r2SCAN-D4//ωB97X-D3(BJ) gives the reactant complex of the gas-phase ligand exchange Ru(acac)2(CO)2 + BH3 → RuH(acac)(CO)2 + BH2OC(CH3)(CHC(CH3)(O)) (singlet; acac: acetylacetonate) (remark: not checked against measurements) an enthalpy at 298 K relative to the separated reactants of -67.5 kJ/mol.
rev-vdW-DF2 predicts that the TS geometry for migration of atomic nitrogen into Ru(10-11) (1.5 N atoms/nm², between its most stable site on the surface and that up to 2.15 Å deep) has a vibrational frequency of N in the fixed host (lower of two modes across the path) of 442 cm⁻¹ and a vibrational frequency of N in the fixed host (higher of two modes across the path) of 757 cm⁻¹.